First-principles data

Q: What does TASK give for a near-interface V_O–H defect in the o-Hf0.5Zr0.5O2(100)/a-SiO2 stack (5.7 Å deep in a-SiO2, measured from interface 1) (remark: one site in one model; the passivant doesn't stay bonded at the defect; includes a wider rearrangement of the stack; the same calculation in HSE06 missed its lab check)?
A: The position of the +3/+1 level above the valence-band top of orthorhombic Hf0.5Zr0.5O2 is 1.67 eV.

Task: estimate the HISS result for O interstitial defect in the vicinity of the orthorhombic Hf0.5Zr0.5O2(100)/a-Al2O3 interface (0.6 Å into the orthorhombic Hf0.5Zr0.5O2 from interface 1, bonded to 1 Hf + 1 O + 1 Zr at charge 0, bonded to 2 Al + 1 Hf + 1 Zr at charge -2) (remark: one site in one model; a metastable level in HSE06; the defect moves or rebonds away from this site; its depth differs with its charge; the same calculation in HSE06 missed its lab check).
Answer: position of the -1/-2 level above the valence-band top of orthorhombic Hf0.5Zr0.5O2 2.65 eV